Calculated properties

## HfZrO$_{4}$ [Pc], $\mathrm{Mg_{Hf}}$-$\mathrm{H_{i}}$ associate, polar orthorhombic phase, Hf and Zr in alternate (001) planes, charge -1, atom: Mg with 7 O at 2.06 to 2.43 Å, part of the defect
PBEsol ΔSCF on r2SCAN geometries results
remark: such values missed their lab check, which had only other elements; the frozen core may make Mg's shifts 10 to 20% too large
core-level Mg 2p binding-energy shift (relative to Mg on Hf's site at charge -2): 0.18 eV

## Si-I, $\mathrm{Zn_{Si}}$-$\mathrm{Zn_{Si}}$ associate, charge +1, spin 1/2, about C2h symmetry, nucleus: Si with 4 Si at 2.35 to 2.36 Å, 5.9 Å from the atom with the most spin, mean of 4 alike
PBEsol on HSE06 geometries results
remark: probably depends on the cell's size; sensitive to the k-mesh; rough, as it's sensitive to the k-mesh; the isotropic part lacks core polarization
isotropic ²⁹Si hyperfine coupling a: -1.15 MHz
axial ²⁹Si hyperfine coupling b (A∥ = a + 2b): -1.10 MHz

## amorphous Al2O3 with 7.2 OH per nm², reaction OH* + PhPO3H2 → C6H6O3P* + H2O (PhPO3H2 = phenylphosphonic acid), 1.11 nm² cell
ωB97M-V//r2SCAN+rVV10 results
remark: r2SCAN+rVV10 missed its lab check on barriers; includes a surface proton's move; one patch of a glass that a learned potential made; the slab has a lower form
activation barrier (from the adsorbed state): 0.36 eV

## an adlayer of MeCp on Ru(0001), 1.59 nm² cell
rev-vdW-DF2 results
work function (2.5 per nm²): 3.59 eV
mean Bader charge per adsorbate (2.5 per nm²): -0.48 e
work function (3.1 per nm²): 3.70 eV
mean Bader charge per adsorbate (3.1 per nm²): -0.44 e
work function (4.4 per nm²): 3.53 eV
mean Bader charge per adsorbate (4.4 per nm²): -0.43 e

## TiN (100), bare, reaction [C5H7O2]* + Mo(C6H6)2 → [C5H7O2]Mo(C6H6)* + C6H6 at a full inhibitor layer of acetylacetone (enol) (bound by Hacac → C5H7O2* + ½ H2; 3.4 per nm²), in-plane cell area 1.78 nm²
r2SCAN+rVV10 results
remark: a spectator ligand has slipped on or left its metal; an unconfirmed saddle
Bader charge of the reacting O atom at the transition state: -1.18 e
Bader charge of the reacting Mo atom at the transition state: 1.37 e

## the aqueous conversion of [Zr(SO3)(OH)2(H2O)4] (dodecahedral, singlet, ligand bound by 2 O) to [Zr(SO3)(OH)2(H2O)3] (pentagonal bipyramidal, singlet, ligand bound by 2 O), balanced by liquid water; ligand, in any protonation state: sulfite
r2SCAN-D4/SMD//B3LYP-D4 with no outer waters results
remark: not checked against measurements
standard Gibbs energy change at 25 °C: -21.7 kJ/mol

## hexagonal wurtzite Al$_{0.67}$Sc$_{0.33}$N(0001) slab between the Ti-terminated (111) surfaces of two TiN electrodes shorted together, 8 cation planes thick, ordered alloy with zigzag chains of the rarer cation, at -2% biaxial strain, rock-salt TiN strained to fit the film, abrupt single-domain model, planes counted from the interface that the polarization points away from
r2SCAN+rVV10 results
remark: not checked against measurements; the electrode is strained by up to 7.5%
mean cation Bader charge in cation plane 7: 2.22 e
mean cation Bader charge in cation plane 8: 1.77 e

## CH$_{3}$N(CH$_{2}$)CH$_{3}$ adsorbate on Pt(111)
rev-vdW-DF2 results
shortest bond from adsorbate C to surface Pt: 2.06 Å
shortest bond from adsorbate N to surface Pt: 2.18 Å
C-N bond length within the adsorbate: 1.49 Å

## M-phase (P21/c) HfO$_{2}$ (110) film with 8 layers of metal ions and vacuum on both sides, 1 HCl(ads) per side per cell, cell area 38 Å²
r2SCAN+rVV10 results
remark: not checked against measurements
effective coordination number in cation layer 1 (counted from the surface, mean of both faces): 5.9
effective coordination number in cation layer 2 (counted from the surface, mean of both faces): 6.8
effective coordination number in cation layer 3 (counted from the surface, mean of both faces): 6.7
effective coordination number in cation layer 4 (counted from the surface, mean of both faces): 6.8

## NH$_{3}$ adsorbed on CoAl(110) exposing both Al and Co atoms
rev-vdW-DF2 results
remark: this method missed its lab check on binding energies
harmonic free energy of adsorption at 10 Pa (200 °C): 0.21 eV
harmonic free energy of adsorption at 10 Pa (300 °C): 0.43 eV
harmonic free energy of adsorption at 10 Pa (400 °C): 0.65 eV

## amorphous InGaZnO4 (cooled at 3 K/ps), Zn atom (bonded to 4 O; 3.88 Å from the defect) at an O vacancy holding two H (charge 0; as two H on metals; the missing O was bonded to 3 Ga; nearest metals Ga at 1.6 Å, Ga at 2.1 Å, Ga at 2.8 Å, Ga at 2.9 Å and Zn at 3.3 Å)
LAK on r2SCAN geometries results
remark: such values missed their lab check; a learned potential made the glass; includes a lasting rearrangement of the glass
quadrupole coupling C_Q of ⁶⁷Zn: -22.4 MHz

## bare copper(111), bis(ethylcyclopentadienyl)ruthenium adsorbed on a full inhibitor layer of butylamine (bound by BuNH2 → C4H10N* + ½ H2; 6.1 per nm²), less one molecule per cell,, in-plane cell area 1.48 nm²
transition-state theory on optB88-vdW//r2SCAN+rVV10 results
remark: not checked against measurements; with estimated vibrations
Arrhenius activation energy of molecular desorption (250 °C): 0.91 eV
log10 of the rate constant of molecular desorption in s⁻¹ (150 °C): 7.4
log10 of the rate constant of molecular desorption in s⁻¹ (250 °C): 9.5
log10 of the rate constant of molecular desorption in s⁻¹ (350 °C): 10.9

## C$_{6}$H$_{6}$ adsorbate on W(110)
optB88-vdW//rev-vdW-DF2 results
remark: the same calculation in rev-vdW-DF2 missed its lab check
adsorption energy (negative if bound): -2.29 eV
formation energy (against CH4(g) and H2(g)): 3.99 eV

## coordination of the HO$_{2}$⁻ anion to [Al(HO$_{2}$)$_{2}$(H$_{2}$O)$_{4}$]⁺ in water to yield neutral [Al(HO$_{2}$)$_{3}$(H$_{2}$O)$_{3}$] and release one H$_{2}$O, ligand, in any protonation state: peroxide
r2SCAN-D4/SMD//B3LYP-D4 with 12 explicit outer waters results
remark: the same calculation in ωB97M-V/SMD missed its lab check; the method's mean absolute error on like measurements is 1.9 log units
log10 of the binding constant at 25 °C: 3.1

## amorphous phase of In-Ga-Zn-O with 2:1:1 cation stoichiometry, O atom (bonded to 1 In, 1 Ga and 1 Zn; to 2 In, 1 Ga and 1 Zn without the defect; 3.09 Å from the defect) at interstitial H (charge -1; as H on metal; nearest metals Zn at 1.7 Å, In at 1.9 Å, In at 2.6 Å, Zn at 2.7 Å and In at 3.0 Å)
LAK on r2SCAN geometries results
remark: such values missed their lab check; a learned potential made the glass; usually not the lowest form at this charge
quadrupole coupling C_Q of ¹⁷O: 3.57 MHz

## Cl substituting for Al at the Σ7 (321)[-111] symmetric tilt grain boundary in CsCl-type RuAl, 1.0 solute atoms per nm²
DFT (r2SCAN) results
shortest Cl-Ru distance: 2.31 Å
shortest Cl-Al distance: 2.74 Å
Bader charge of the Cl solute: -0.61 e
expansion normal to the boundary, relative to the clean one: 0.03 Å